Task: estimate the r2SCAN result for a lanthanum–hydrogen defect pair (La$_\text{Zr}$–H$_\text{i}$) in monoclinic ZrO$_2$ (q = -2) (remark: such values missed their lab check, which had only other elements).
Answer: initial-state Zr 3d binding-energy shift from the perfect crystal (one atom 2.7 Å from the defect's centre) -0.54 eV and initial-state Zr 3d binding-energy shift from the perfect crystal (one atom 3.1 Å from the defect's centre) -0.37 eV

Q: What does HSE06 give for Cr adsorbed on free-standing monolayer 1T-PtSe$_2$ (remark: the same atoms are lower as another defect; a hybrid suits the metal reservoir poorly; not checked against measurements)?
A: The formation energy when neutral (from bcc Cr) is 1.38 eV.

Task: estimate the r2SCAN+rVV10 result for a free-standing ($\bar{1}$11) slab of monoclinic (P21/c) ZrO$_2$ with 6 cation layers (no surface passivation, Be incorporated mid-film on Zr sites, 1 per 44 Å² cell along with 1 oxygen vacancy) (remark: not checked against measurements).
Answer: mean effective coordination number of Be 3.0, mean bond length of Be 1.563 Å, mean Bader charge of Be 1.73 e, shortest distance from Be to O vacancy 2.71 Å and mean change in the bond vectors far from the dopants 0.02 Å

Q: What does RPBE ΔSCF on r2SCAN+rVV10 geometries give for an S atom (bonded to 4 F, and to 2 Si of the surface) of intact adsorbed SF4 on bare NiSi (010) substrate (Pnma axes, b < a, c) (adsorbed at a surface density of 0.89 × 10¹⁴ per cm²) (remark: its lab check passed, but had no case like this; the thin slab distorts; the surface is metastable, as it has a lower form; at best metastable, as a reacted form is lower)?
A: The core-level S 2p3/2 binding energy (from the Fermi level, calibrated to one measured line) is 166.77 eV.

Task: estimate the LAK on r2SCAN geometries result for a Ga atom (bonded to 4 O; 3.13 Å from the defect) at an O vacancy holding one H (charge -1; as H on metal; the missing O was bonded to 1 In, 1 Ga and 1 Zn; nearest metals In at 1.7 Å, Ga at 1.8 Å, Ga at 2.7 Å, Ga at 3.1 Å and In at 3.7 Å) in amorphous oxide with a metal composition of In:Ga:Zn = 3:2:1 (remark: such values missed their lab check; a learned potential made the glass; metals trap two of the electrons, and in HSE06 such forms are almost never as stable as charge +1; includes a lasting rearrangement of the glass).
Answer: quadrupole coupling C_Q of ⁷¹Ga 19.0 MHz

Q: What does RPBE//rev-vdW-DF2 give for the reaction Pt(PF3)* → Pt* + PF3* on Si-terminated PtSi(011) (axes b < a < c) precovered with 12.7 Pt per nm² (1.58 nm² of surface per periodic cell) (remark: the layer has a lower arrangement that the search missed; the barrier may be far too high, as the path may not begin at the reactant's lowest pose; the surface itself rearranges; counts from the reactant's rearranged layer; the top may be too high, as its layer is in a higher form than the reactant's; the layer is metastable; only an estimate, as no saddle converged)?
A: The energy of the transition state less that on the clean surface, both relative to the gas is -1.13 eV.

Q: What does G0W0@ωB97X-D3(BJ)//ωB97X-D3(BJ) give for gaseous Pd(allyl)F (name: (allyl)fluoropalladium) (remark: not checked against measurements)?
A: The binding energy of occupied level 1 (counted from the highest, with levels of like energy grouped) is 9.3 eV, the binding energy of occupied level 2 (counted from the highest, with levels of like energy grouped) is 9.7 eV, the binding energy of occupied level 3 (counted from the highest, with levels of like energy grouped) is 10.3 eV, the binding energy of occupied level 4 (counted from the highest, with levels of like energy grouped) is 10.4 eV, the binding energy of occupied level 5 (counted from the highest, with levels of like energy grouped) is 11.0 eV and the binding energy of occupied level 6 (counted from the highest, with levels of like energy grouped) is 12.0 eV.

Task: estimate the result of a mean-field microkinetic model on RPBE//rev-vdW-DF2 (worse than guessing on published processes) for thermal ALD of TiSi$_2$ on Si/Ti-terminated C54-TiSi$_2$(131) (axes a < b < c) from Ti(N(CH$_3$)$_2$)4, then SiH$_3$N(CH$_3$)$_2$ (doses: 10 Pa for 2 s then 100 Pa for 10 s, with 5 s purges) (remark: this model missed its lab check; the model has no sink for the precursor's carbon, so any that stays limits growth; saturation is unsure, as dense layers rebuild the surface; no growth of TiSi2, with solid SiC favoured; that may be false, as this functional puts deposition too far uphill).
Answer: net Si growth per cycle (100 °C) 0.00 atoms/nm² and net Ti growth per cycle (100 °C) 0.00 atoms/nm²

Task: estimate the r2SCAN+rVV10 result for the etch step *OH + *OH → *O + H2O(g) (H2O forming from OH and a neighbouring OH; once the site has reacted with 2 HBr) on clean w-ZnO(10$\bar{1}$0) (computational cell spanning 1.34 nm² in the surface plane) (remark: the initial surface may have a lower form).
Answer: theoretical gap of the thin slab with its surface states (before the step) 1.26 eV

Q: What does r2SCAN give for Al on Hf's site next to Nb on Hf's site in monoclinic HfO2 in P21/c (in its lowest form at each charge) (remark: the pair may not be bound; its two charges lie on unlike sites or axes; not checked against measurements)?
A: The transition level above valence band (-1/-2) is 3.95 eV, the pressure coefficient of the transition level's height above the valence band (-1/-2) is 27 meV/GPa and the pressure coefficient of the transition level's depth below the conduction band (-1/-2) is -22 meV/GPa.

Task: estimate the DD-PBE0 on HSE06 geometries result for an aluminum–carbon defect pair (Al$_\text{Hf}$–C$_\text{O}$) in ordered Hf$_{0.5}$Zr$_{0.5}$O$_2$ in Pc, No. 7 (polar orthorhombic phase, Hf and Zr in alternate (001) planes, charge 0, spin 1/2, on the O site with 2 Hf and 1 Zr at a mean 2.11 Å, about C1 symmetry, nucleus: Al with 3 O at 1.77 to 1.85 Å and 1 C at 1.93 Å, part of the defect, 1.93 Å from the atom with the most spin) (remark: the isotropic part lacks core polarization).
Answer: isotropic ²⁷Al hyperfine coupling a -47.2 MHz and axial ²⁷Al hyperfine coupling b (A∥ = a + 2b) 1.83 MHz

Task: estimate the RPBE result for SiC in F-43m (in hydrostatic tension).
Answer: hydrostatic tensile stress (at 0.8% mean linear strain) 4.69 GPa, hydrostatic tensile stress (at 2% mean linear strain) 10.8 GPa, hydrostatic tensile stress (at 4% mean linear strain) 19.1 GPa, hydrostatic tensile stress (at 6% mean linear strain) 25.2 GPa, hydrostatic tensile stress (at 8% mean linear strain) 29.6 GPa and hydrostatic tensile stress (at 10% mean linear strain) 32.5 GPa

Q: What does LAK ΔSCF on r2SCAN geometries give for a Ga atom (with a share of the trapped electrons; neighbours O at 1.85, 1.90 and 1.90 Å; nearest metal Zn at 2.71 Å; 1.59 Å from the defect) at an O vacancy (charge 0; the missing O was bonded to 1 In, 1 Ga and 1 Zn; nearest metals Ga at 1.6 Å, Zn at 1.6 Å, In at 1.9 Å, Ga at 3.5 Å and Ga at 3.6 Å) in InGaZnO$_4$ quenched into the amorphous state at 3 K ps⁻¹ (remark: not checked against measurements; a learned potential made the glass)?
A: The core-level Ga 2p binding-energy shift (relative to its element's mean in the defect-free film) is -0.14 eV.

Task: estimate the r2SCAN with HSE06 band edges result for rhodium substituting for lead (Rh$_\text{Pb}$) in tetragonal perovskite TiPbO$_3$ (optimal growth conditions for doping, Rh at 0 eV and Pb at -1.18 eV on a chemical-potential scale where the pure elements are 0) (remark: not checked against measurements).
Answer: formation energy with Fermi level at valence band top (charge +3) 1.22 eV, formation energy with Fermi level at valence band top (charge +2) 0.49 eV, formation energy with Fermi level at valence band top (charge +1) 0.69 eV, formation energy with Fermi level at valence band top (charge 0) 1.72 eV, formation energy with Fermi level at valence band top (charge -1) 2.94 eV and formation energy with Fermi level in mid gap 1.41 eV

Q: What does ωB97X-D3(BJ) give for the product complex for the gas-phase abstraction reaction B(CH$_3$)$_3$ + NH$_2$ → B(CH$_2$)(CH$_3$)$_2$ + NH$_3$ (doublet state)?
A: The entropy at 298 K and 1 bar relative to the separated reactants is -152.0 J/(mol K), the B-N distance (additional bond between the two reactants) is 1.72 Å, the B-N Mayer bond order (additional bond between the two reactants) is 0.64, the total Hirshfeld charge on the first reactant's atoms is -0.22 e and the net spin population on the first reactant's atoms is 0.95.

Q: What does r2SCAN give for an In atom (bonded to 5 O; 2.86 Å from the defect) at an O vacancy (charge +2; the missing O was bonded to 3 In and 1 Zn; nearest metals Zn at 2.4 Å, In at 2.4 Å, In at 2.5 Å, In at 2.7 Å and In at 2.9 Å) in amorphous oxide with a metal composition of In:Ga:Zn = 1:3:6 (remark: not checked against measurements; a learned potential made the glass; includes a lasting rearrangement of the glass; without the cell's charged background, about 0.2 eV higher per unit of positive charge; with the core hole its sign may differ)?
A: The initial-state In 1s binding-energy shift (relative to its element's mean in the defect-free film) is -0.02 eV and the initial-state In 1s binding-energy shift (relative to the same atom without the defect) is 0.05 eV.

Q: What does HSE06 ΔSCF on r2SCAN+rVV10 geometries give for an O atom (in C6H18N3O3Zr; bonded to H and O; donating an H bond to O) of the adsorbed product of the step O-Zr(NMe2)3* + O3 → O-Zr(NMe2)2(NMeCH2-OOOH)* (earlier: Zr(NMe2)4 binds at O-H and loses NMe2 as HNMe2) on low-cristobalite SiO$_2$ (101) facet terminated by single silanols at 4.9/nm² (adsorbed at a surface density of 0.61 × 10¹⁴ per cm²) (remark: not checked against measurements; the product may have lower forms; less sure, as electrons probably drifted into a level that the hole pulls down)?
A: The core-level O 1s binding-energy shift (relative to O bonded to O in gaseous O3) is -2.27 eV.

Task: estimate the r2SCAN on r2SCAN+rVV10 geometries result for a Si atom (in F2Si; bonded to 2 F, and to Cl and Si of the surface) of reacted SiF2 (turned into ClF2Si (with Cl from the slab, on Si)) on Si(100)-(2×1):Cl with Cl–Si–Si–Cl dimers (adsorbed at a surface density of 0.85 × 10¹⁴ per cm²) (remark: other products may be lower).
Answer: Bader charge of Si (ground state) 2.21 e, Bader charge of Si (with the core hole, counting its charge) 1.93 e and adsorbate's gain of Bader electrons with the core hole (which overstates the charge transfer) 1.06

Task: estimate the ωB97X-D3(BJ) result for an intermediate of the gas-phase ligand exchange Ta(CH3)2Cl3 + Al(CH3)3 → Ta(CH3)3Cl2 + Al(CH3)2Cl (singlet, with both the old and the new bonds).
Answer: Al-Cl distance (bond that the reaction forms) 2.22 Å and Al-Cl Mayer bond order (bond that the reaction forms) 0.69

Task: estimate the RPBE on rescaled rev-vdW-DF2 geometries result for WSi$_2$(112) (tetragonal, Si termination) with Sc on one top-plane Si site (remark: the same calculation in rev-vdW-DF2 missed its lab check on pure metals).
Answer: substitution energy (Sc taken from solid Sc, Si returned to solid Si) -0.99 eV and segregation energy (from the like site 4.4 Å deep, negative if this site is favored) -2.12 eV

Task: estimate the HSE06 on r2SCAN+rVV10 geometries result for O-deficient, Nd-doped monoclinic ZrO$_2$ (P21/c), 6.25% of cation sites holding Nd and 1.56% of O sites empty for charge neutrality (epitaxially strained to the (001) plane of the polar phase at -2% biaxial strain, in its own lowest-energy orientation, single Zr$_{30}$Nd$_2$O$_{63}$ SQS) (remark: not checked against measurements; 4f levels left out).
Answer: theoretical band gap (counting any defect levels) 5.02 eV

Q: What does HSE06 on r2SCAN geometries give for a Ga atom (bonded to 6 O at 1.97 to 2.20 Å) in amorphous Ga-Zn oxide (Ga:Zn = 5:1) (defect-free, quenched sample 3) (remark: such values missed their lab check; a learned potential made the glass)?
A: The quadrupole coupling C_Q of ⁷¹Ga is -8.4 MHz.

Q: What does r2SCAN give for chromium substituting for molybdenum (Cr$_\text{Mo}$) in MoC in P$\bar{6}$m2, No. 187 (remark: not checked against measurements)?
A: The solution energy (against bulk Cr and bulk Mo) is 1.00 eV.

Task: estimate the RPBE result for Co interface diffusion at the Cu(111) ∥ TaN(0001) CSL interface (WC-type TaN, N termination) (surface cell ratio 4:3, misorientation 30°, ε1 = -0.6% and ε2 = -0.6% in TaN) (remark: the same calculation in r2SCAN missed its lab check; an idealized interface).
Answer: energy of the substitutional Co above the most stable state of Co there 0.00 eV and energy of the pair of substitutional Co and a vacancy on Cu sites above the most stable state of Co there 0.25 eV